| crystal | space group | method | formation energy per atom [eV per atom] |
|---|---|---|---|
| LaBa2NbO6 | Amm2 | PBE | -2.95 |